First-principles data

Al4N3P (Pm) | hybrid DFT (HSE06) | calculated band gap 1.44 eV
cubic MgRhNiIn (F-43m) | DFT-PBEsol | density of states within about 0.2 eV of the Fermi level 0.555 states/eV per atom | mean Fermi velocity 4.524 10⁵ m/s
orthorhombic Pb$_{3}$ZnSTeSe$_{2}$ (Amm2) | MS1 | energy of formation -0.39 eV per atom
tetragonal CsTaN$_{2}$ (I-42d) | DFT (r2SCAN) | lowest optical phonon at the zone centre (negative if imaginary) 14.09 cm⁻¹
tetragonal Cs$_{2}$SnBr$_{4}$I$_{2}$ (I4/mmm) | r²SCAN+D3(BJ)-ATM+SOC | energy of formation -1.52 eV per atom
tetragonal Zr$_{5}$Ru$_{3}$ (P4/mmm), -0.75% uniaxial strain parallel to [110] | r²SCAN+SOC | volume 18.6 Å³ per atom
orthorhombic NbIr$_{2}$ (Cmcm) | DFT (r2SCAN) | density 17.24 g/cm³ | mean distance to the nearest neighbour 2.727 Å | lattice constant a 8.442 Å | lattice constant b 4.930 Å | lattice constant c 4.418 Å | mean distance from the Ir site to its 12 nearest neighbours 2.780 Å
tetragonal SrCu$_{2}$P (I-4m2) | SCAN+rVV10 (remark: doubtful: it includes the strain energy of another functional's geometry) | energy of formation -0.46 eV per atom